An interstitial O atom (O_i) in orthorhombic ZrSi2 (zirconium disilicide) (Cmcm, no. 63) (H2O and H2 partial pressures of 1 bar each, compound formation neglected) was studied in r2SCAN (remark: not checked against measurements), where its log10 of the equilibrium concentration of dissolved O in atoms per host atom at 100 °C equals -13.7, its log10 of the equilibrium concentration of dissolved O in atoms per host atom at 400 °C equals -8.6 and its log10 of the equilibrium concentration of dissolved O in atoms per host atom at 800 °C equals -6.1.
Interstitial O in ZrN (Fm-3m) (under 1 bar of O2, if no compound forms) was studied in r2SCAN+rVV10 on rescaled r2SCAN geometries (remark: not checked against measurements; beyond the dilute limit, so only a formal value), where its log10 of the equilibrium concentration of dissolved O in atoms per host atom at 100 °C equals 6.5, its log10 of the equilibrium concentration of dissolved O in atoms per host atom at 400 °C equals 1.3 and its log10 of the equilibrium concentration of dissolved O in atoms per host atom at 800 °C equals -1.0.